Calculated properties

Task: estimate the DFT (r2SCAN) result for Ti2MoPt in P4/mmm.
Answer: volume 15.6 Å3/atom

Task: estimate the HSE03 result for trigonal EuLaZn₃In in P3m1.
Answer: transverse sound velocity v_t of the polycrystalline aggregate 1.857 km s⁻¹ and Debye characteristic temperature from elastic data 208.0 K

Task: estimate the hybrid DFT (HSE06) result for orthorhombic MgPbGeO₄ in Pmc2₁.
Answer: E_f -1.24 eV per atom

Q: What does DFT (r2SCAN) give for orthorhombic In₂BN₂P in Imm2 (remark: doubtful: the gap is so narrow that the bands may be inverted)?
A: The average electron effective mass is 0.09 m_e.

Q: What does DFT (LDA) give for rhombohedral PbBi₂O₄ in R3̄m?
A: The softest optical mode frequency at q = 0 (negative if unstable) is 42.79 cm⁻¹.

Task: estimate the PET-OMat-S (machine-learned potential) result for tetragonal Mg₃Zn₃Y₄Mn₂ in I4/mmm.
Answer: maximum phonon frequency at Γ (simulation cell) 260.2 cm⁻¹

Q: What does AM05 give for orthorhombic NbWCN in Amm2?
A: The volume is 10.5 Å3/atom.

Task: estimate the PET-OMAD-S (machine-learned potential) result for rhombohedral MgCdZnTe₃ in R3m (remark: without LO-TO splitting).
Answer: maximum zone-center phonon frequency (no LO-TO splitting) 261 cm⁻¹

Task: estimate the DFT-PBEsol result for cubic ZrCoNiZn in F4̄3m (under uniaxial strain of +1% in the [111] direction).
Answer: volume 13.4 Å3/atom

Task: estimate the DFT-PBEsol result for tetragonal NbTi₂AlB in P4/mmm.
Answer: volume 15.4 Å3/atom

Task: estimate the r²SCAN+rVV10 result for orthorhombic CaLaPtCu in Amm2.
Answer: average DOS within approximately ±0.2 eV of the Fermi level 0.676 states/eV per atom and mean Fermi velocity ⟨v_F⟩ 3.884 10⁵ m/s

Q: What does optB86b-vdW give for orthorhombic MgSi in Pnma?
A: The calculated band gap is 0.00 eV.

Task: estimate the DFT (r2SCAN) result for triclinic CsLiTeBr₅Cl in P1.
Answer: static dielectric constant κ 9.0

Task: estimate the MS1 result for cubic Li₃Tl in Fm3̄m.
Answer: average DOS within approximately ±0.2 eV of the Fermi level 0.369 states/eV per atom and mean Fermi velocity ⟨v_F⟩ 8.912 10⁵ m/s

Q: What does DFT (r2SCAN) give for chalcopyrite CuInS₂ (-1.5% (001) biaxial strain)?
A: The lattice constant a is 5.439 Å, the c-axis length is 11.35 Å, the calculated density is 4.797 g/cc, the average nearest-neighbour interatomic distance is 2.348 Å, the shortest center-to-vertex distance in the In coordination polyhedron is 2.484 Å and the d_max from In to its first coordination shell is 2.484 Å.
In experiments on unstrained CuInS2 (chalcopyrite, I-42d), a = 5.52, c = 11.06 Å and the density is 4.75 g/cm³.

Task: estimate the hybrid DFT (HSE06) result for tetragonal Ca₃Ag₂Ga in P4/mmm.
Answer: average DOS within approximately ±0.2 eV of the Fermi level 0.568 states/eV per atom